Simulation summary

crystal & case & theory & remark & coverage-induced shift of the transition-state energy from its clean-surface value, both relative to the gas phase [eV] \\
\hline
the reaction Ru(chd)(CO)3* → Ru(chd)(CO)2* + CO* on Al-terminated RuAl(100) precovered with 1.2 chd per nm² & 1.61 nm² cell, chd: 1,3-cyclohexadiene & r²SCAN+rVV10//rev-vdW-DF2 & the same calculation in rev-vdW-DF2 missed its lab check on clean surfaces' barriers; the saddle has no imaginary mode on a rigid slab; DFT didn't follow the whole path; it binds differently on the clean surface & 0.45 \\
H abstraction from NH3* to give NH2* and H* on Mo(321) bearing 1.2 PhEt per nm² & 1.67 nm² cell, PhEt: ethylbenzene & optB88-vdW//rev-vdW-DF2 & the same calculation in rev-vdW-DF2 missed its lab check on clean surfaces' barriers; the clean surface's cell may differ in width & 0.07 \\